Computed values

r2SCAN+rVV10 predicts that the reaction Si-O + CH3OH → Si-OCH3 + H-O of one molecule with one Si-O bond in amorphous SiO2 with one OH group per six Si atoms (Si36O75H6 model) (at one 1.63 Å bond picked for a low transition state, with the attacked Si bonded to 4 O, and the leaving O to 2 Si at an angle of 138° to the bond, in the product) (remark: the glass is a bond-switching model) has a d(Si–O) between the attacked and leaving atoms of 2.61 Å, a r(Si_attacked–O_molecule) of 1.64 Å, an internuclear distance r from the transferred H to the O of the attacking molecule of 1.63 Å and an internuclear distance r from the migrating H to the leaving-group O of 0.99 Å.
r2SCAN+rVV10 predicts that the reaction Si-O + HBr → Si-Br + H-O of one molecule with one Si-O bond in BPSG with an atomic ratio B:P:Si = 3:2:14 (modeled as Si28B6P4O75) (at one 1.62 Å bond picked as typical, with the attacked Si bonded to 4 O, and the leaving O to 2 Si at an angle of 142° to the bond, with the molecule beside it, before it reacts) (remark: the glass is a bond-switching model) has a d(Si–O) between the attacked and leaving atoms of 1.62 Å, a r(Si_attacked–Br_molecule) of 4.36 Å, an internuclear distance r from the transferred H to the Br of the attacking molecule of 1.49 Å and an internuclear distance r from the migrating H to the leaving-group O of 4.20 Å.
r2SCAN+rVV10 gives the reaction Si-O + HF → Si-F + H-O of one molecule with one Si-O bond in La2Si2O7 with an amorphous structure (at one 1.66 Å bond picked as typical, with the attacked Si bonded to 4 O, and the leaving O to 2 Si at an angle of 118° to the bond, in the product) (remark: a learned potential made the glass; other bonds change too; the attacked bond doesn't fully break) a d(Si–O) between the attacked and leaving atoms of 1.78 Å, a r(Si_attacked–F_molecule) of 1.86 Å, an internuclear distance r from the transferred H to the F of the attacking molecule of 2.15 Å and an internuclear distance r from the migrating H to the leaving-group O of 1.02 Å.
r2SCAN+rVV10 gives the reaction Si-O + NH3 → Si-NH2 + H-O of one molecule with one Si-O bond in ZrSiO4 with an amorphous structure (at one 1.68 Å bond picked as typical, with the attacked Si bonded to 4 O, and the leaving O to 2 Si and 1 Zr at angles of 87° and 123° to the bond, in the product) (remark: a learned potential made the glass; other bonds change too) a d(Si–O) between the attacked and leaving atoms of 2.92 Å, a r(Si_attacked–N_molecule) of 1.83 Å, an internuclear distance r from the transferred H to the N of the attacking molecule of 2.93 Å and an internuclear distance r from the migrating H to the leaving-group O of 1.01 Å.
r2SCAN+rVV10 gives the reaction Si-O + HCl → Si-Cl + H-O of one molecule with one Si-O bond in glassy SiO_x at x = 1.5 (Si44O66 structural model) (at one 1.63 Å bond picked as typical, with the attacked Si bonded to 4 O, and the leaving O to 2 Si at an angle of 156° to the bond, with the molecule beside it, before it reacts) (remark: the glass is a bond-switching model) a d(Si–O) between the attacked and leaving atoms of 1.62 Å, a r(Si_attacked–Cl_molecule) of 3.61 Å, an internuclear distance r from the transferred H to the Cl of the attacking molecule of 1.30 Å and an internuclear distance r from the migrating H to the leaving-group O of 2.95 Å.
r2SCAN+rVV10 predicts that the reaction Si-O + HBr → Si-Br + H-O of one molecule with one Si-O bond in Hf2Si2O5N2 with an amorphous structure (at one 1.6 Å bond picked for a low transition state and for a low product, with the attacked Si bonded to 3 O and 1 N, and the leaving O to 1 Si and 1 Hf at an angle of 137° to the bond, in the product) (remark: a learned potential made the glass; other bonds change too; the attacked bond doesn't fully break) has a d(Si–O) between the attacked and leaving atoms of 1.82 Å, a r(Si_attacked–Br_molecule) of 2.29 Å, an internuclear distance r from the transferred H to the Br of the attacking molecule of 3.68 Å and an internuclear distance r from the migrating H to the leaving-group O of 0.98 Å.
r2SCAN+rVV10 gives the reaction Si-O + HBr → Si-Br + H-O of one molecule with one Si-O bond in glassy SiO_x at x = 1.75 (Si40O70 structural model) (at one 1.64 Å bond picked for a low product, with the attacked Si bonded to 4 O, and the leaving O to 2 Si at an angle of 128° to the bond, with the molecule beside it, before it reacts) (remark: the glass is a bond-switching model) a d(Si–O) between the attacked and leaving atoms of 1.63 Å, a r(Si_attacked–Br_molecule) of 3.57 Å, an internuclear distance r from the transferred H to the Br of the attacking molecule of 1.43 Å and an internuclear distance r from the migrating H to the leaving-group O of 4.30 Å.
r2SCAN+rVV10 gives the reaction Si-O + CH3OH → Si-OCH3 + H-O of one molecule with one Si-O bond in HfSiO4 with an amorphous structure (at one 1.63 Å bond picked as typical, with the attacked Si bonded to 4 O, and the leaving O to 1 Si and 1 Hf at an angle of 137° to the bond, with the molecule beside it, before it reacts) (remark: a learned potential made the glass; other bonds change too) a d(Si–O) between the attacked and leaving atoms of 1.64 Å, a r(Si_attacked–O_molecule) of 3.41 Å, an internuclear distance r from the transferred H to the O of the attacking molecule of 1.03 Å and an internuclear distance r from the migrating H to the leaving-group O of 1.45 Å.